With PET-OMat-S (machine-learned potential), we obtain for Zr2Ti3VO2 (space group Imm2) a polycrystalline transverse sound velocity of 3.034 km s⁻¹ and a Debye temperature derived from elastic moduli of 410.8 K.
Calculations on YBS3 (space group C2/m) (+2.25% biaxial strain in the (001) plane) with vdW-DF2 yield an atomic volume of 20 Å³/atom.
With r²SCAN, we obtain for WZrC2 (space group P-6) an atomic volume of 12 Å³/atom.
Calculations on Be3ZnSe4 (space group P-43m) (pressurized to 10 GPa) with DD-RSH-CAM yield a computed direct band gap of 3.767 eV.
With PET-MAD-S 1.6 (machine-learned potential), we obtain for Cs2PbCl2At2 (space group I4/mmm) a stiffness matrix element C44 of 6.05 GPa and a VRH Poisson's ratio of 0.236.
With PBEsol, we obtain for Au4Te2SeS (space group Cm) a ΔH_f of 0.1 eV per atom.
With LDA, we obtain for MgMn3STe3 (space group C2) a maximum site-projected spin moment of 3.713 μB.
Calculations on GaHBr (space group Immm) with PBEsol yield a density of 3.327 g/cc, a nearest-neighbor distance averaged over all atoms of 2.111 Å, an a-axis length of 4.306 Å, a b-axis length of 4.315 Å and a mean bond length between the Ga site and its 9 nearest neighbours of 3.154 Å.